Relaxed structures from a DFT study of interstitial O near the interface of SiO2 on Si0.5Ge0.5(001) strained to Si

They can include metastable forms and reference structures, such as a clean host or a free molecule. Learned potentials proposed many of the starting structures, and made any amorphous part.

A periodic cell (Ge44H6O70Si89), relaxed in r2SCAN:
209
Lattice="10.8886 0 0 0 10.8886 0 0.5626 0.159 30.5215" pbc="T T T"
O 2.871 8.093 0.144
O 8.388 2.607 0.255
Si 4.445 4.058 0.593
Si 1.702 7.008 0.575
Si 3.947 9.247 0.641
Si 1.343 1.173 0.707
Si 7.305 1.471 0.77
Si 9.463 3.72 0.832
Si 7.511 7.283 0.754
Si 9.15 9.034 0.756
Si 2.839 5.326 1.835
Ge 5.638 8.167 1.949
Ge 5.737 2.728 2.049
Si 8.329 5.437 1.991
Ge 0.155 8.163 1.959
Si 2.834 10.822 2.008
Si 8.304 10.76 2.126
Ge 0.129 2.579 2.166
Ge 4.214 6.707 3.299
Ge 4.231 1.336 3.366
Si 1.558 4.036 3.377
Ge 9.721 6.74 3.429
Si 1.498 9.501 3.424
Si 7.029 4.109 3.464
Si 6.891 9.504 3.486
Ge 9.639 1.221 3.557
Si 2.889 8.13 4.735
Si 2.902 2.726 4.786
Si 8.337 2.725 4.849
Ge 0.194 5.353 4.84
Ge 5.57 5.39 4.827
Si 8.32 8.15 4.795
Ge 0.162 10.767 4.927
Ge 5.548 10.855 4.874
Ge 1.558 1.351 6.221
Ge 6.974 1.365 6.245
Si 4.204 4.053 6.235
Ge 1.577 6.784 6.21
Ge 6.98 6.791 6.22
Si 4.162 9.474 6.215
Si 9.677 4.036 6.25
Si 9.621 9.454 6.271
Si 2.881 5.399 7.64
Si 8.314 5.384 7.613
Ge 0.162 8.145 7.639
Ge 5.587 8.188 7.631
Si 2.851 10.828 7.623
Si 8.302 10.844 7.643
Ge 0.171 2.719 7.663
Ge 5.598 2.75 7.655
Ge 4.186 1.343 9.01
Ge 9.654 6.752 9.028
Si 1.516 9.514 9.045
Si 6.953 9.535 9.049
Ge 9.64 1.335 9.065
Si 1.553 4.068 9.051
Si 6.992 4.084 9.057
Ge 4.209 6.794 9.06
Si 2.896 2.738 10.441
Si 8.308 8.164 10.389
Ge 5.56 10.887 10.445
Si 8.314 2.751 10.471
Ge 5.613 5.413 10.472
Ge 11.041 5.377 10.451
Si 2.862 8.203 10.452
Ge 11.034 10.837 10.476
Ge 1.539 6.784 11.845
Si 9.597 9.484 11.813
Ge 1.566 1.363 11.853
Ge 6.913 1.41 11.871
Si 4.223 4.073 11.864
Si 9.667 4.072 11.883
Ge 7.01 6.823 11.867
Si 4.172 9.577 11.855
Ge 10.961 8.129 13.21
Ge 5.595 8.264 13.199
Si 8.222 10.818 13.166
Ge 11.078 2.74 13.263
Si 2.912 5.42 13.251
Si 8.348 5.431 13.285
Si 2.871 10.901 13.324
Ge 5.563 2.806 13.374
Ge 9.604 1.265 14.493
Ge 4.268 6.869 14.611
Si 1.455 9.465 14.554
Si 1.591 4.095 14.659
Si 7.02 4.171 14.738
Si 6.913 9.574 14.673
Ge 4.17 1.417 14.831
Ge 9.639 6.803 14.764
Si 10.934 10.75 15.86
Si 8.379 2.683 15.953
Si 2.805 8.188 15.955
Ge 11.129 5.412 16.094
Ge 5.817 5.743 16.11
Si 8.268 8.278 16.078
Si 3.017 3.016 16.23
Ge 5.62 10.921 16.194
O 1.071 0.924 16.573
Si 10.072 3.639 17.245
Si 4.238 4.633 17.35
Si 7.325 1.214 17.433
Si 1.836 6.609 17.39
Si 3.961 9.633 17.352
Si 9.441 9.794 17.373
Si 0.793 2.032 17.725
O 2.291 2.679 17.722
Ge 6.926 7.248 17.759
O 3.075 5.665 17.908
O 8.415 10.968 17.925
H 3.032 10.588 18.019
O 5.041 4.021 18.626
H 9.618 4.034 18.591
O 6.863 2.092 18.735
O 1.129 7.25 18.711
O 10.017 9.012 18.699
Si 5.324 8.618 18.9
O 11.19 1.23 19.045
Si 6.359 3.489 19.386
Si 10.662 7.719 19.445
O 7.561 4.585 19.451
O 9.611 6.473 19.464
Si 8.014 6.146 19.632
O 5.91 9.94 19.71
O 4.769 7.608 20.081
Si 10.937 1.295 20.64
O 5.886 3.215 20.887
O 11.082 8.184 20.938
O 9.355 1.274 21.053
O 0.734 2.666 21.117
O 7.708 6.575 21.186
Si 5.616 10.531 21.197
O 4.654 0.933 21.262
O 0.703 10.832 21.266
O 3.304 3.114 21.576
Si 4.54 7.819 21.677
Si 4.759 2.469 21.754
O 7.03 10.981 21.812
O 1.574 5.059 21.871
Si 10.92 9.488 21.882
O 3.028 7.367 22.023
O 4.838 9.374 22.027
Si 8.586 0.297 22.11
Si 1.79 3.442 22.053
O 9.325 9.745 22.058
O 5.554 6.949 22.578
Si 7.046 6.345 22.652
Si 2.294 6.161 22.813
O 6.941 4.77 22.986
O 5.314 2.639 23.277
O 0.709 9.233 23.317
O 1.47 2.915 23.542
O 8.717 0.908 23.595
O 3.43 5.326 23.613
O 1.275 6.756 23.909
O 7.85 7.042 23.877
Si 6.241 3.746 24.01
H 1.936 3.278 24.304
Si 0.676 8.137 24.499
O 7.547 3.124 24.804
O 10.062 7.857 24.972
Si 8.228 0.858 25.119
O 5.354 4.518 25.118
Si 3.876 5.153 25.144
Si 8.675 7.119 25.274
O 7.518 10.332 25.442
O 6.993 1.911 25.451
O 1.518 8.683 25.746
O 2.777 4.143 25.787
O 8.903 5.635 25.899
O 3.913 6.571 25.89
O 9.509 1.219 26.029
O 5.474 8.714 26.266
O 7.93 7.983 26.433
Si 6.971 9.282 26.544
H 2.923 10.635 26.508
O 0.839 2.592 26.668
Si 4.529 7.594 26.979
Si 2.218 9.444 26.988
Si 10.246 2.117 27.149
Si 2.112 3.479 27.107
O 9.399 3.47 27.448
Si 9.054 5.059 27.41
O 3.287 8.392 27.644
O 3.216 2.527 27.793
O 5.394 4.039 27.881
O 5.399 6.718 28.035
O 6.979 10.046 27.976
O 1.722 4.672 28.116
O 10.267 5.902 28.119
O 1.101 9.89 28.073
O 7.673 5.307 28.213
O 5.446 1.341 28.251
O 10.42 1.144 28.438
Si 4.656 2.726 28.492
Si 6.1 5.348 28.552
Si 0.64 5.443 29.035
Si 6.211 11.022 29.017
Si 11.053 10.696 29.112
O 9.924 9.687 29.701
O 1.43 6.655 29.764
H 7.776 7.209 29.843
O 5.13 10.133 29.833
O 7.288 0.832 29.99
O 4.476 3.053 30.074
O 10.934 4.403 30.108
H 2.456 2.21 30.195
O 5.872 5.259 30.165
O 0.99 0.227 30.433

A periodic cell (Ge44H6O70Si89, charge -1, net moment 1 μB), relaxed in r2SCAN:
209
Lattice="10.8886 0 0 0 10.8886 0 0.5626 0.159 30.5215" pbc="T T T"
O 2.881 8.192 0.15
O 8.397 2.685 0.255
Si 1.344 1.262 0.646
Si 4.491 4.169 0.597
Si 1.691 7.139 0.604
Si 3.967 9.345 0.619
Si 7.326 1.541 0.77
Si 9.461 3.812 0.818
Si 7.54 7.385 0.781
Si 9.185 9.131 0.77
Si 2.845 5.416 1.816
Ge 5.649 8.259 1.946
Si 2.823 0.016 1.982
Si 8.332 5.515 2.001
Ge 0.172 8.27 2.013
Ge 0.141 2.658 2.134
Ge 5.755 2.806 2.052
Si 8.324 10.845 2.142
Ge 4.234 1.406 3.349
Ge 4.224 6.785 3.29
Si 1.571 4.107 3.357
Ge 9.732 6.809 3.438
Si 1.524 9.595 3.448
Si 7.044 4.178 3.476
Si 6.905 9.579 3.49
Ge 9.668 1.306 3.555
Si 2.904 8.197 4.741
Si 2.907 2.789 4.775
Ge 0.203 5.407 4.837
Ge 5.57 5.455 4.824
Si 8.323 8.21 4.8
Ge 5.546 0.03 4.869
Si 8.352 2.789 4.855
Ge 0.171 10.845 4.941
Ge 1.573 1.415 6.231
Ge 6.983 1.416 6.24
Si 4.208 4.106 6.231
Ge 1.587 6.836 6.207
Ge 6.987 6.843 6.223
Si 4.176 9.53 6.222
Si 9.691 4.091 6.258
Si 9.63 9.51 6.271
Ge 5.599 2.793 7.65
Si 2.881 5.441 7.64
Si 8.316 5.427 7.618
Ge 0.163 8.187 7.636
Ge 5.592 8.231 7.638
Si 2.856 10.874 7.629
Si 8.3 10.885 7.643
Ge 0.176 2.765 7.673
Ge 4.196 1.379 9.016
Ge 9.659 6.789 9.032
Si 1.52 9.547 9.045
Ge 9.643 1.368 9.066
Si 1.558 4.106 9.06
Si 6.995 4.114 9.057
Ge 4.212 6.827 9.061
Si 6.96 9.568 9.056
Si 2.895 2.762 10.448
Si 8.307 8.188 10.399
Si 8.307 2.769 10.473
Ge 5.609 5.433 10.471
Ge 11.037 5.403 10.458
Si 2.857 8.225 10.453
Ge 5.559 10.909 10.452
Ge 11.029 10.857 10.477
Si 9.6 9.5 11.823
Ge 1.563 1.374 11.854
Ge 6.917 1.418 11.883
Si 4.224 4.089 11.87
Si 9.662 4.083 11.883
Ge 1.539 6.8 11.852
Ge 7.007 6.832 11.869
Si 4.17 9.59 11.857
Ge 10.957 8.136 13.221
Ge 5.58 8.259 13.2
Si 8.222 10.819 13.184
Ge 11.063 2.739 13.263
Si 2.906 5.427 13.258
Si 8.336 5.427 13.288
Si 2.861 10.902 13.325
Ge 5.553 2.806 13.38
Ge 9.605 1.262 14.517
Ge 4.257 6.87 14.627
Si 1.454 9.464 14.569
Si 1.582 4.086 14.652
Si 7.011 4.16 14.744
Si 6.908 9.548 14.674
Ge 4.16 1.406 14.833
Ge 9.631 6.793 14.762
Si 10.921 10.724 15.882
Si 8.361 2.67 15.972
Si 2.794 8.183 15.982
Ge 11.119 5.396 16.086
Ge 5.797 5.716 16.114
Si 8.239 8.228 16.089
Si 2.989 2.995 16.23
Ge 5.606 10.89 16.179
O 1.051 0.868 16.643
Si 10.066 3.626 17.244
Si 4.211 4.603 17.345
Si 7.304 1.164 17.421
Si 1.812 6.588 17.401
Si 3.977 9.61 17.377
Si 9.417 9.739 17.372
O 2.266 2.664 17.722
Si 0.768 2.013 17.758
Ge 6.922 7.168 17.783
O 3.054 5.641 17.903
O 8.402 10.927 17.908
H 3.062 10.57 18.055
O 5.009 3.962 18.605
H 9.646 4.038 18.593
O 6.79 1.993 18.726
O 1.083 7.195 18.722
O 9.98 8.95 18.695
Si 5.327 8.542 18.909
O 11.145 1.266 19.096
Si 6.308 3.397 19.376
O 7.543 4.457 19.383
O 9.566 6.412 19.486
Si 10.614 7.662 19.464
Si 7.987 6.007 19.665
O 5.967 9.809 19.75
O 4.714 7.515 20.036
Si 10.851 1.24 20.69
O 5.822 3.13 20.87
O 11.024 8.131 20.949
O 9.267 1.156 21.073
O 4.642 0.799 21.185
O 7.681 6.271 21.241
Si 5.609 10.4 21.231
O 0.654 10.768 21.247
O 0.58 2.598 21.273
O 3.206 2.964 21.389
Si 4.492 7.672 21.647
Si 4.66 2.345 21.679
Si 10.911 9.429 21.916
O 6.992 10.849 21.911
O 1.537 4.911 21.973
O 2.979 7.221 21.974
O 4.812 9.223 22.019
Si 1.783 3.294 22.105
Si 8.548 0.215 22.208
O 9.327 9.68 22.169
O 5.494 6.741 22.487
Si 6.959 6.106 22.7
Si 2.286 6.042 22.855
O 5.106 2.502 23.215
O 6.84 4.565 23.179
O 0.803 9.17 23.292
O 1.857 2.732 23.597
O 3.46 5.268 23.64
O 8.699 0.878 23.66
O 7.736 6.954 23.833
O 1.289 6.691 23.936
Si 6.074 3.455 24.102
H 1.103 2.487 24.174
Si 0.667 8.078 24.479
O 10.008 7.831 24.775
O 7.095 2.507 24.881
Si 7.924 1.133 25.073
O 5.186 4.214 25.214
Si 3.847 5.106 25.191
Si 8.585 7.23 25.189
O 6.942 10.735 25.341
O 10.952 1.964 25.459
O 4.17 6.562 25.804
O 1.416 8.594 25.792
O 2.614 4.436 25.964
O 8.766 5.83 25.976
O 7.895 8.351 26.134
O 8.894 1.259 26.316
O 5.372 8.83 26.31
Si 6.825 9.533 26.416
H 2.929 10.487 26.505
Si 10.213 2.156 26.945
Si 4.577 7.587 26.974
Si 2.191 9.327 27.012
O 0.812 2.955 27.327
O 9.304 3.54 27.282
Si 2.18 3.719 27.34
Si 9.119 5.123 27.399
O 3.237 8.224 27.632
O 3.387 2.725 27.757
O 5.644 4.127 27.943
O 6.988 10.131 27.924
O 10.459 5.891 27.981
O 5.522 6.797 28.044
O 1.14 9.804 28.14
O 10.403 1.062 28.213
O 5.54 1.445 28.249
O 7.854 5.468 28.381
Si 4.801 2.856 28.486
O 2.06 4.905 28.461
Si 6.261 5.468 28.617
Si 6.263 0.207 28.992
Si 11.047 10.745 29.023
Si 0.722 5.567 29.077
O 9.945 9.756 29.725
O 5.157 10.221 29.813
O 1.288 6.871 29.87
H 7.813 7.344 29.867
O 7.326 0.854 30.022
O 4.574 3.157 30.075
O 10.907 4.551 30.118
H 2.548 2.321 30.206
O 5.939 5.394 30.226
O 0.978 0.376 30.335

A periodic cell (Ge44H6O70Si89, charge -1, net moment 1 μB), relaxed in r2SCAN:
209
Lattice="10.8886 0 0 0 10.8886 0 0.5626 0.159 30.5215" pbc="T T T"
O 2.86 8.165 0.128
O 8.399 2.659 0.291
Si 1.681 7.07 0.515
Si 4.41 4.144 0.565
Si 3.938 9.315 0.616
Si 1.309 1.204 0.698
Si 7.492 7.305 0.745
Si 9.131 9.06 0.737
Si 7.294 1.543 0.772
Si 9.431 3.808 0.862
Si 2.81 5.395 1.817
Ge 0.136 8.193 1.941
Ge 5.622 8.214 1.925
Ge 5.708 2.801 2.027
Si 8.279 5.482 2.036
Si 2.816 10.869 2.002
Si 8.286 10.8 2.103
Ge 0.115 2.635 2.153
Ge 4.221 1.385 3.349
Ge 4.193 6.758 3.284
Si 1.549 4.082 3.364
Ge 9.71 6.78 3.43
Si 1.479 9.535 3.409
Ge 9.627 1.261 3.537
Si 6.986 4.147 3.486
Si 6.882 9.54 3.47
Si 2.871 8.171 4.729
Si 2.89 2.767 4.776
Si 8.318 2.755 4.843
Ge 0.18 5.384 4.837
Ge 5.532 5.436 4.833
Si 8.308 8.189 4.791
Ge 0.142 10.802 4.915
Ge 5.535 10.891 4.857
Ge 1.545 1.382 6.21
Ge 6.962 1.39 6.241
Si 4.181 4.086 6.24
Si 9.662 4.064 6.245
Ge 1.565 6.814 6.206
Ge 6.966 6.824 6.215
Si 4.151 9.51 6.207
Si 9.607 9.489 6.269
Ge 5.584 2.777 7.65
Si 2.86 5.427 7.645
Si 8.298 5.41 7.61
Ge 0.148 8.173 7.635
Ge 5.574 8.219 7.627
Si 2.838 10.858 7.618
Si 8.286 10.869 7.644
Ge 0.157 2.744 7.658
Ge 4.176 1.367 9.011
Ge 9.643 6.774 9.026
Si 1.507 9.537 9.042
Ge 9.63 1.357 9.065
Si 1.537 4.089 9.055
Si 6.981 4.104 9.055
Ge 4.199 6.818 9.057
Si 6.942 9.556 9.053
Si 2.884 2.757 10.445
Si 8.297 8.182 10.394
Ge 5.548 10.905 10.448
Si 8.302 2.768 10.472
Ge 5.601 5.431 10.471
Ge 11.025 5.395 10.455
Si 2.851 8.222 10.451
Ge 11.023 10.854 10.476
Ge 1.532 6.797 11.848
Si 9.592 9.496 11.82
Ge 1.556 1.374 11.856
Ge 6.908 1.42 11.877
Si 4.215 4.088 11.868
Si 9.655 4.083 11.887
Ge 7.001 6.833 11.87
Si 4.163 9.59 11.858
Ge 10.956 8.138 13.219
Ge 5.584 8.271 13.203
Si 8.219 10.827 13.178
Ge 11.064 2.747 13.268
Si 2.903 5.431 13.258
Si 8.336 5.436 13.291
Si 2.86 10.909 13.328
Ge 5.555 2.815 13.378
Ge 9.602 1.269 14.513
Ge 4.261 6.876 14.622
Si 1.452 9.471 14.568
Si 1.581 4.097 14.662
Si 7.013 4.172 14.748
Si 6.911 9.569 14.678
Ge 4.164 1.42 14.833
Ge 9.635 6.801 14.77
Si 10.927 10.743 15.882
Si 8.372 2.684 15.973
Si 2.805 8.196 15.973
Ge 11.122 5.407 16.106
Ge 5.808 5.741 16.118
Si 8.258 8.262 16.087
Si 3.003 3.013 16.232
Ge 5.617 10.919 16.188
O 1.062 0.898 16.623
Si 10.074 3.627 17.264
Si 4.225 4.627 17.35
Si 7.315 1.201 17.439
Si 1.827 6.611 17.4
Si 3.979 9.633 17.369
Si 9.43 9.774 17.384
O 2.286 2.676 17.727
Si 0.792 2.018 17.766
Ge 6.936 7.215 17.774
O 3.063 5.659 17.909
O 8.409 10.958 17.923
H 3.055 10.589 18.041
O 5.024 3.997 18.616
H 9.627 4.03 18.608
O 6.828 2.054 18.744
O 1.117 7.248 18.717
O 9.999 8.992 18.71
Si 5.343 8.594 18.903
O 11.213 1.239 19.105
Si 6.33 3.456 19.393
O 7.55 4.534 19.423
O 9.605 6.443 19.45
Si 10.646 7.699 19.462
Si 8.018 6.086 19.658
O 5.963 9.874 19.746
O 4.747 7.559 20.029
Si 10.927 1.23 20.7
O 5.845 3.197 20.888
O 11.054 8.147 20.956
O 9.34 1.151 21.073
O 7.746 6.442 21.222
O 4.727 0.856 21.285
O 0.669 2.597 21.256
Si 5.655 10.432 21.25
O 0.722 10.766 21.293
O 3.271 2.959 21.571
Si 4.533 7.708 21.64
Si 4.761 2.398 21.778
O 7.064 10.825 21.911
O 1.572 4.927 22.015
O 3.029 7.223 21.963
O 4.836 9.26 22.021
Si 10.969 9.423 21.953
Si 8.611 0.225 22.212
Si 1.806 3.315 22.157
O 9.394 9.697 22.228
O 5.544 6.793 22.48
Si 7.05 6.258 22.693
Si 2.379 6.045 22.872
O 6.999 4.698 23.123
O 5.315 2.587 23.279
O 0.847 9.128 23.33
O 8.747 0.937 23.642
O 3.565 5.243 23.612
O 1.754 2.744 23.662
O 7.763 7.14 23.834
O 1.46 6.69 24.013
Si 6.273 3.62 24.101
H 1.055 2.942 24.291
Si 0.737 8.035 24.527
O 10.112 7.649 24.795
O 7.357 2.762 24.901
Si 8.092 1.346 25.067
O 5.379 4.391 25.195
Si 3.96 5.147 25.174
Si 8.578 7.461 25.219
O 6.963 0.251 25.503
O 9.582 4.503 25.847
O 4.15 6.637 25.764
O 1.435 8.616 25.846
O 2.78 4.341 25.908
O 8.144 8.897 25.851
O 9.304 1.47 26.12
O 5.567 8.843 26.189
O 8.335 6.367 26.338
Si 6.898 9.764 26.367
H 2.878 10.594 26.459
O 0.806 2.64 26.585
Si 4.698 7.656 26.893
Si 2.255 9.385 27.009
Si 2.047 3.548 27.099
Si 10.229 2.221 27.227
Si 9.05 5.117 27.295
O 3.41 8.377 27.572
O 3.14 2.565 27.788
O 9.55 3.506 27.896
O 5.255 4.156 27.89
O 6.956 10.215 27.932
O 5.573 6.802 27.963
O 10.217 6.023 28.111
O 1.616 4.642 28.198
O 1.244 9.808 28.204
O 10.527 1.061 28.345
O 5.407 1.465 28.269
O 7.686 5.082 28.286
Si 4.564 2.824 28.491
Si 6.143 5.377 28.522
Si 6.188 0.254 29.003
Si 0.558 5.538 29.017
Si 11.103 10.661 29.109
O 1.44 6.749 29.694
O 9.939 9.674 29.684
H 7.782 7.187 29.838
O 5.129 10.223 29.828
O 7.268 0.923 29.995
O 4.398 3.131 30.087
O 5.818 5.349 30.144
H 2.411 2.205 30.153
O 10.906 4.644 30.248
O 0.939 0.235 30.487

A periodic cell (Ge44H6O70Si89, charge -1, net moment 1 μB), relaxed in r2SCAN:
209
Lattice="10.8886 0 0 0 10.8886 0 0.5626 0.159 30.5215" pbc="T T T"
O 2.877 8.178 0.149
O 8.182 2.838 0.39
Si 1.297 1.214 0.583
Si 4.427 4.162 0.574
Si 1.7 7.095 0.554
Si 3.938 9.348 0.622
Si 9.133 9.128 0.728
Si 7.232 1.579 0.826
Si 7.494 7.375 0.786
Si 9.341 3.891 0.867
Si 2.826 5.42 1.83
Ge 0.128 8.234 1.939
Ge 5.617 8.269 1.949
Si 2.78 0.023 1.971
Ge 0.091 2.662 2.038
Ge 5.649 2.809 2.083
Si 8.257 5.551 2.093
Si 8.296 10.855 2.113
Si 1.52 4.089 3.323
Ge 4.198 6.793 3.297
Ge 4.161 1.4 3.373
Si 1.473 9.572 3.4
Ge 9.643 1.327 3.515
Si 6.957 4.181 3.502
Ge 9.704 6.84 3.454
Si 6.885 9.593 3.48
Si 2.862 8.204 4.725
Si 2.844 2.794 4.779
Si 8.313 2.792 4.837
Ge 0.173 5.404 4.819
Si 8.298 8.237 4.809
Ge 5.516 0.035 4.862
Ge 5.518 5.469 4.854
Ge 0.136 10.846 4.901
Ge 1.529 1.406 6.224
Ge 6.956 1.42 6.233
Si 4.156 4.11 6.237
Si 9.656 4.094 6.242
Ge 1.559 6.833 6.194
Ge 6.962 6.854 6.223
Si 4.144 9.532 6.211
Si 9.604 9.534 6.269
Ge 5.572 2.802 7.64
Si 8.294 5.436 7.611
Si 2.847 5.45 7.646
Ge 0.141 8.197 7.622
Ge 5.565 8.241 7.634
Si 2.832 10.88 7.62
Si 8.276 10.899 7.645
Ge 0.141 2.769 7.663
Ge 4.176 1.385 9.009
Si 6.973 4.122 9.049
Ge 9.641 6.798 9.023
Si 1.502 9.552 9.037
Ge 9.619 1.379 9.069
Si 1.529 4.108 9.055
Ge 4.192 6.834 9.058
Si 6.938 9.576 9.053
Si 2.879 2.772 10.441
Si 2.844 8.236 10.449
Si 8.293 8.198 10.394
Ge 5.544 10.921 10.449
Si 8.29 2.784 10.471
Ge 5.595 5.445 10.467
Ge 11.019 5.414 10.454
Ge 11.015 10.866 10.471
Ge 1.554 1.381 11.85
Ge 1.53 6.81 11.847
Si 9.591 9.507 11.821
Ge 6.909 1.428 11.881
Si 4.214 4.098 11.865
Si 9.65 4.095 11.882
Ge 7 6.841 11.866
Si 4.161 9.599 11.854
Ge 10.954 8.147 13.22
Ge 5.581 8.275 13.197
Si 8.221 10.834 13.183
Ge 11.059 2.752 13.258
Si 2.902 5.441 13.252
Si 8.332 5.441 13.288
Si 2.857 10.914 13.323
Ge 5.552 2.819 13.375
Ge 9.61 1.271 14.52
Si 1.581 4.099 14.646
Ge 4.262 6.881 14.621
Si 1.455 9.475 14.569
Si 7.015 4.168 14.743
Si 6.912 9.563 14.675
Ge 4.165 1.416 14.826
Ge 9.635 6.801 14.764
Si 10.93 10.737 15.89
Si 8.371 2.683 15.976
Si 2.807 8.199 15.978
Ge 11.124 5.404 16.093
Ge 5.809 5.732 16.109
Si 8.252 8.249 16.087
Si 3.006 3.015 16.21
Ge 5.616 10.911 16.182
O 1.064 0.872 16.657
Si 10.08 3.625 17.255
Si 4.225 4.619 17.336
Si 7.316 1.183 17.43
Si 1.827 6.602 17.391
Si 3.99 9.627 17.378
Si 9.428 9.755 17.382
O 2.293 2.684 17.707
Si 0.803 2.025 17.767
Ge 6.937 7.184 17.772
O 3.065 5.651 17.899
O 8.415 10.947 17.918
H 3.073 10.58 18.064
O 5.018 3.974 18.6
H 9.656 4.032 18.605
O 6.809 2.015 18.738
O 1.109 7.223 18.712
O 9.997 8.972 18.711
Si 5.349 8.554 18.898
O 0.36 1.297 19.138
Si 6.322 3.425 19.374
O 7.553 4.489 19.383
O 9.596 6.42 19.452
Si 10.64 7.673 19.458
Si 8.014 6.037 19.652
O 6.016 9.8 19.753
O 4.724 7.525 20.018
Si 10.941 1.202 20.721
O 5.846 3.181 20.876
O 11.051 8.104 20.956
O 9.347 1.099 21.052
O 4.76 0.801 21.221
O 7.745 6.322 21.233
Si 5.686 10.375 21.245
O 0.738 10.717 21.254
O 0.663 2.523 21.394
O 3.288 2.897 21.562
Si 4.525 7.664 21.63
Si 4.781 2.333 21.746
Si 10.993 9.389 21.943
O 7.083 10.774 21.931
O 1.587 4.857 22.044
O 3.022 7.182 21.97
O 4.851 9.212 22.017
Si 8.633 0.19 22.214
Si 1.85 3.25 22.216
O 9.425 9.665 22.248
O 5.535 6.73 22.453
Si 7.024 6.171 22.694
Si 2.375 6.002 22.881
O 5.351 2.461 23.245
O 6.956 4.634 23.201
O 0.913 9.11 23.302
O 8.799 0.938 23.621
O 3.567 5.212 23.622
O 1.913 2.715 23.733
O 7.751 7.087 23.811
O 1.422 6.65 23.998
Si 6.251 3.488 24.127
H 1.218 2.755 24.397
Si 0.762 8.033 24.505
O 10.098 7.752 24.735
O 7.345 2.644 24.934
Si 8.17 1.265 25.085
O 5.285 4.17 25.218
Si 3.989 5.118 25.174
Si 8.62 7.328 25.166
O 7.15 10.935 25.475
O 4.415 6.597 25.656
O 1.467 8.562 25.835
O 2.744 4.553 26.014
O 8.634 5.951 25.995
O 9.353 1.426 26.131
O 8.065 8.534 26.094
O 5.531 8.896 26.269
Si 6.957 9.655 26.446
O 0.885 2.7 26.563
H 2.86 10.445 26.752
Si 4.776 7.59 26.873
Si 2.095 3.587 27.138
O 9.526 3.714 27.09
Si 2.255 9.161 27.123
Si 10.316 2.18 27.251
Si 9.116 5.214 27.362
O 3.409 8.094 27.555
O 3.299 2.657 27.695
O 10.967 0.568 27.75
O 5.537 4.123 27.918
O 10.383 6.083 27.968
O 5.691 6.788 27.95
O 7.03 10.194 27.979
O 5.471 1.447 28.252
O 1.64 4.542 28.36
O 7.855 5.318 28.401
O 1.286 9.305 28.406
Si 4.695 2.846 28.462
Si 6.264 5.413 28.593
O 10.175 2.226 28.89
Si 6.221 0.239 29.02
Si 0.595 5.555 29.037
Si 11.204 10.478 28.985
O 1.482 6.715 29.746
O 9.917 9.724 29.674
O 5.13 10.212 29.808
H 7.775 7.271 29.881
O 4.455 3.177 30.043
O 7.244 0.924 30.055
H 2.47 2.246 30.105
O 10.638 4.793 30.168
O 5.886 5.372 30.19
O 1.024 0.223 30.315
